Computed values

one N2 molecule on free-standing monolayer 1H-MoS2 with two S vacancies, one in each face and as close as they can be, in its physisorption well / r²SCAN+rVV10 (remark: the molecule can also react with the sheet) / distance of its centre of mass from the sheet's mid-plane 4.17 Å / lateral distance of its centre of mass from the defect's centre 0.38 Å / acute angle between the molecule's axis and the sheet's normal 58 degrees / Bader charge of the molecule -0.02 e / shortest distance from the molecule's N to the sheet's Mo 4.18 Å / shortest distance from the molecule's N to the sheet's S 3.74 Å